ωB97M-V/SMD//B3LYP-D4 with no outer waters run on [In(C₂H₃O₂)₃(H₂O)₃] in aqueous solution, octahedral, singlet, ligand bound by 3 carboxyl O; ligand, in any protonation state: acetate finished: IAO net charge q(In) = 1.58 e, mean intrinsic atomic orbital charge per acetate ligand = -0.60 e, mean IAO partial charge on the H₂O ligands = 0.08 e, q_IAO(most positive H) = 0.428 e